Simulation summary

According to PBEsol, Ca3S2Te (P-3m1, #164) (-1.5% biaxial strain in the (0001) plane) (remark: without LO-TO splitting) has a highest optical phonon frequency at Γ of 298 1/cm.
According to PBEsol, Ga2Sc2AlN5 (R3m) (at 6 GPa) (remark: without LO-TO splitting) has a highest optical phonon frequency at Γ of 731 1/cm.